DFT results

ordered Ta0.5Nb0.5Ga3 (P4/mmm), +3% biaxial strain in the (001) plane; r²SCAN; lattice strain perpendicular to the (001) planes: -1.290 %
ordered Hf0.5Zr1.5Au3In3 (I-42m), -1.6% biaxial strain in the (001) plane; PBE; lattice strain perpendicular to the (001) planes: 1.927 %